* HfTc₄Ga [Cmmm, #65]: time-dependent LDA energy of the dominant peak in the electron energy-loss spectrum from time-dependent DFT 24.1 eV
* LiAlCl₄ [P4̄2c, #112]: time-dependent LDA energy of the dominant peak in the electron energy-loss spectrum from time-dependent DFT 19.7 eV
* IrPt2B3 [P63/mmc]: time-dependent LDA energy of the dominant peak in the electron energy-loss spectrum from time-dependent DFT 29.1 eV
* UIr₂B₂C [I4/mmm, #139]: time-dependent LDA energy of the dominant peak in the electron energy-loss spectrum from time-dependent DFT 31.9 eV
* MoRhB [Pnma]: time-dependent LDA energy of the dominant peak in the electron energy-loss spectrum from time-dependent DFT 27.2 eV
* hexagonal close-packed Al: time-dependent r2SCAN energy of the dominant peak in the electron energy-loss spectrum from time-dependent DFT 15.5 eV
* Be₂PH₂Cl₃ [C2, #5]: time-dependent LDA energy of the dominant peak in the electron energy-loss spectrum from time-dependent DFT 20.0 eV
* Mg₃Al₂O₆ [C2/m, #12]: time-dependent LDA energy of the dominant peak in the electron energy-loss spectrum from time-dependent DFT 23.9 eV
* TiN: time-dependent LDA energy of the dominant peak in the electron energy-loss spectrum from time-dependent DFT 24.6 eV
* Cs₂WBr₆ [Fm3̄m, #225]: time-dependent LDA energy of the dominant peak in the electron energy-loss spectrum from time-dependent DFT 20.6 eV
* K2MoCl6 [I4/mmm]: time-dependent LDA energy of the dominant peak in the electron energy-loss spectrum from time-dependent DFT 23.2 eV
* CrB-type ThPt: time-dependent r2SCAN energy of the dominant peak in the electron energy-loss spectrum from time-dependent DFT 30.8 eV